{"compound": "C3Hf2NZr2", "space_group": "No. 160", "method": "LDA", "DOS within ~0.2 eV of E_F [states/eV per atom]": 0.161}
{"compound": "AuPb2Sn2", "space_group": "No. 41", "method": "PBEsol", "DOS within ~0.2 eV of E_F [states/eV per atom]": 0.488}
{"compound": "Ge3MoSi3W2", "space_group": "No. 8", "system": "(001) plane strained biaxially by +0.75%", "method": "SevenNet-l3i5 (machine-learned potential)", "elastic strain energy [meV atom⁻¹]": 1.757, "direction-averaged in-plane stress σ_ip (positive for tension) [GPa]": 2.547}
{"compound": "ordered Sn0.5Ge0.5N", "space_group": "No. 46", "system": "(001) plane strained biaxially by -1.5%", "method": "PBEsol", "reciprocal of the direction-averaged inverse hole effective mass [m₀]": 0.567, "elastic strain energy [meV atom⁻¹]": 5.078, "direction-averaged in-plane stress σ_ip (positive for tension) [GPa]": -3.852}
{"compound": "rhombohedral perovskite KNbO3", "method": "HSE06@PBE", "theoretical energy gap [eV]": 3.99}
{"compound": "KO6ScTaY", "space_group": "No. 99", "method": "LAK", "theoretical energy gap [eV]": 2.77}
{"compound": "ordered SnS0.5Se0.25Te0.25", "space_group": "No. 6", "method": "r²SCAN", "effective mass of electrons [m₀]": 0.26}
{"compound": "GeIrNi", "space_group": "No. 194", "method": "PBE", "mean atomic volume [A^3/atom]": 13.8}
{"compound": "BCCr7Er3", "space_group": "No. 194", "method": "PBE", "lattice parameter a [angstrom]": 5.178, "unit cell dimension c [angstrom]": 14.51}
{"compound": "PtSiZr", "space_group": "No. 62", "system": "(001) plane strained biaxially by -1.5%", "method": "PBEsol", "remark": "without LO-TO splitting", "ω_max(Γ) [cm^-1]": 391}
{"compound": "rorisite (CaClF)", "space_group": "No. 129", "method": "PBEsol", "theoretical energy gap [eV]": 5.72}
{"compound": "CoNiSi4", "space_group": "No. 141", "system": "-0.8% uniaxial strain parallel to [110]", "method": "PBE", "avg. transverse strain ε_T [%]": 0.238}